DFT results

With DFT (PBEsol), we obtain for V5MnRu4 in P4/mmm a theoretical band gap of 0.0 eV.

With HSE12s, we obtain for the (100) face of Al2B2CoMn2 in Cmmm (7.1 Å film) a theoretical band gap of 0.0 eV.

Calculations on the (100) surface of SrPdZnSn2 in P4/nmm (4.5 Å film) with HSE06 hybrid DFT yield a theoretical band gap of 0.0 eV.

Calculations on AlGe2InO8Sr in P3 with rev-vdW-DF2 yield a theoretical band gap of 2.6 eV.

Calculations on a (100) surface slab of Au4Cu5Zn (about 13 Å thick (on the ordered crystal's own axes), with Hg for the outermost Au) with r2SCAN meta-GGA yield a theoretical band gap of 0.0 eV.

Calculations on Ge3Y2Zn6 in P-62m with DFT (PBEsol) yield a theoretical band gap of 0.0 eV.

With DFT (PBEsol), we obtain for the (110) face of RuTaV2 in F-43m (4.3 Å film) a theoretical band gap of 0.0 eV.

With HSE06 hybrid DFT, we obtain for the (10-11) surface of SrAg2Te2 in P-3m1 (7.1 Å film) a theoretical band gap of 2.1 eV.

With HSE06 hybrid DFT, we obtain for the (101) face of InPd4Y5 in P4/mmm (3.4 Å film) a theoretical band gap of 0.0 eV.

With DFT (PBEsol), we obtain for O4TiW in C2/m a theoretical band gap of 0.0 eV.

Calculations on Al5GaHf2 in C222 with BEEF-vdW yield a theoretical band gap of 0.0 eV.

Calculations on the (101) surface of Hf3Zn2In in P4/mmm (11.7 Å film) with HSE06 hybrid DFT yield a theoretical band gap of 0.0 eV.

With DFT-LDA, we obtain for the (100) face of As2CdSr2 in Cmc2_1 (8.8 Å film) a theoretical band gap of 0.4 eV.

With LC-ωPBE, we obtain for Ir3P8Rh in P1 a theoretical band gap of 5.6 eV.

Calculations on Au3CsRb2Sb2 in C2/m with r2SCAN meta-GGA yield a theoretical band gap of 1.3 eV.

Calculations on the (11-20) face of Mg2PbS3 in P-3m1 (9.5 Å film) with r2SCAN meta-GGA yield a theoretical band gap of 1.2 eV.